Computed values

MgHgTe2 (Pmn21), at 1 GPa by r²SCAN → frequency of the lowest Γ-point optical mode (negative values denote imaginary frequencies) 18.61 cm^-1
trigonal ordered Cd0.125Mg0.875S0.625Se0.375 (P3m1) by PET-OMat-S (machine-learned potential) (remark: without LO-TO splitting) → highest optical phonon frequency at Γ 380 cm^-1
SnB2ZrS3O3 (P1) by r²SCAN → computed direct band gap 2.524 eV
orthorhombic SrAg2PbGe (Imm2) by PBEsol → bulk modulus K 58 GPa